Benchmark for rock-salt SrS

Density
- calculated, HSE06+D3: 3.79 g/cm³
- calculated, r2SCAN+rVV10: 3.65 g/cm³
- calculated, r2SCAN: 3.6 g/cm³
- calculated, PBE: 3.569 g/cm³
- calculated, PBEsol: 3.724 g/cm³
- calculated, optB86b-vdW: 3.68 g/cm³
- calculated, HSE06: 3.616 g/cm³
- calculated, LDA: 3.852 g/cm³
- experiment: 3.7 g/cm³ (cubic, 288 K)